DFT results

According to HSE06, wurtzite Al₀.₆₇Sc₀.₃₃N doped with 16.7% B on the cation sites (stress-free, one quasi-random Al24Sc16B8N48 cell) (remark: this method missed its lab check) has a calculated band-gap energy (counting any defect levels) of 3.44 eV.

According to r2SCAN+rVV10, vacancy-compensated Ga-doped HfO₂ (monoclinic, P21/c) with 18.8% Ga on cation sites and 4.69% vacancies on O sites (stress-free, one quasi-random Hf26Ga6O61 cell) (remark: not checked against measurements) has a calculated band-gap energy (counting any defect levels) of 4.33 eV.